Calculations on HMDSZ adsorbed on clean titanium(0001) (coverage 0.84 per nm², intact) with vdW-DF2 (remark: at best metastable, as a reacted form is lower in r2SCAN+rVV10) yield a shortest bond from adsorbate N to surface Ti of 2.52 Å.
With r2SCAN+rVV10, we obtain for NH₂ on fluorinated anatase TiO₂(001) (4.7 terminal F/nm²) (coverage 0.78 per nm², intact) (remark: the real surface's reconstruction is left out) a shortest bond from adsorbate N to surface Ti of 2.15 Å and a maximum change in N–H bond length upon adsorption of -0.005 Å.